PBEsol run on Mo2CoS4 (space group #12), ε_biax = +1.5% in the (001) plane, all other strains zero finished: electronic density of states near the Fermi level (within about 0.2 eV) = 0.539 states/eV per atom, ΔE vs. the undeformed cell = 6.070 meV atom⁻¹, avg. in-plane stress (+ = tension) = 4.525 GPa
LAK run on PdIn3 (space group #221), lattice fixed to that of PdCd3 (remark: doubtful) finished: electronic density of states near the Fermi level (within about 0.2 eV) = 0.320 states/eV per atom